Simulation summary

Within r²SCAN with HSE06 band edges, the Mo_Si defect in sinoite (Si2ON2) (in the growth that favours it most, with chemical potentials relative to the elements of 0 eV for Mo and -1.53 eV for Si) (remark: not checked against measurements) is found to have a formation energy with Fermi level at valence band top (charge +2) of -0.62 eV, a formation energy with Fermi level at valence band top (charge +1) of 0.55 eV, a formation energy with Fermi level at valence band top (charge 0) of 3.09 eV, a formation energy with Fermi level at valence band top (charge -1) of 8.06 eV, a formation energy with Fermi level at valence band top (charge -2) of 13.46 eV and a formation energy with Fermi level in mid gap of 3.09 eV.

Ta on Al's site in zinc-blende AlAs (F-43m) (in the growth that favours it most, with chemical potentials relative to the elements of -0.38 eV for Ta and -0.37 eV for Al) was studied in r²SCAN with HSE06 band edges (remark: not checked against measurements), where its formation energy with Fermi level at valence band top (charge +2) equals 1.16 eV, its formation energy with Fermi level at valence band top (charge +1) equals 1.72 eV, its formation energy with Fermi level at valence band top (charge 0) equals 2.79 eV, its formation energy with Fermi level at valence band top (charge -1) equals 5.12 eV and its formation energy with Fermi level in mid gap equals 2.77 eV.

Within r²SCAN with HSE06 band edges, the Si_i defect in cubic Sc2O3 (No. 206) (in the growth that favours it most, with chemical potentials relative to the elements of 0 eV for Si) (remark: a lower state may be missing; an unsure finite-size correction; not checked against measurements) is found to have a formation energy with Fermi level at valence band top (charge +4) of -10.20 eV, a formation energy with Fermi level at valence band top (charge +3) of -5.80 eV and a formation energy with Fermi level in mid gap of 1.18 eV.

The B_O defect in ordered Hf0.5Zr0.5O2 (No. 2) (an ordered alloy, on the 2i site with 1 Hf + 2 Zr + 1 O neighbours at a mean 2.20 Å, in the growth that favours it most, with chemical potentials relative to the elements of -0.18 eV for B and -4.2 eV for O) was studied in r²SCAN with HSE06 band edges (remark: an unsure finite-size correction; not checked against measurements), where its formation energy with Fermi level at valence band top (charge +5) equals -12.77 eV and its formation energy with Fermi level in mid gap equals 0.68 eV.

The F_i defect in GaSb-I (in the growth that favours it most, with chemical potentials relative to the elements of -3.79 eV for F) was studied in r²SCAN+rVV10 with HSE06 band edges (remark: an unsure finite-size correction; a lower state may be missing; not checked against measurements), where its formation energy with Fermi level at valence band top (charge +1) equals 1.43 eV, its formation energy with Fermi level at valence band top (charge -1) equals 1.69 eV and its formation energy with Fermi level in mid gap equals 1.25 eV.

The Hf_Mg defect in tetragonal MgF2 (in the growth that favours it most, with chemical potentials relative to the elements of 0 eV for Hf and -1.28 eV for Mg) was studied in r²SCAN with HSE06 band edges (remark: an unsure finite-size correction; not checked against measurements), where its formation energy with Fermi level at valence band top (charge +2) equals -10.61 eV and its formation energy with Fermi level in mid gap equals -1.14 eV.

Within r²SCAN with HSE06 band edges, the Sn_Ga defect in α-Ga2O3 (No. 167) (in the growth that favours it most, with chemical potentials relative to the elements of 0 eV for Sn and -0.93 eV for Ga) (remark: not checked against measurements) is found to have a formation energy with Fermi level at valence band top (charge +1) of -2.81 eV and a formation energy with Fermi level in mid gap of -0.49 eV.

Within r²SCAN with HSE06 band edges, the Ti_i defect in rhombohedral AlLaO3 (in the growth that favours it most, with chemical potentials relative to the elements of -0.29 eV for Ti) (remark: a lower state may be missing; the guest may have taken a host atom's site; not checked against measurements) is found to have a formation energy with Fermi level at valence band top (charge +4) of -6.62 eV and a formation energy with Fermi level in mid gap of 4.01 eV.